When orthorhombic NbW<sub>4</sub>Mo<sub>3</sub> (Pmmm, no. 47) is calculated with r²SCAN, the Drude plasma frequency is 7.09 eV, the root-mean-square Fermi velocity is 8.58 ×10⁵ m/s, the interconnect figure of merit ρλ is 8.91 ×10⁻¹⁶ Ω m², the ħω_p,min is 7.09 eV, the largest principal value of ω<sub>p</sub> is 7.10 eV and the ρλ product along the best axis is 8.85 ×10⁻¹⁶ Ω m².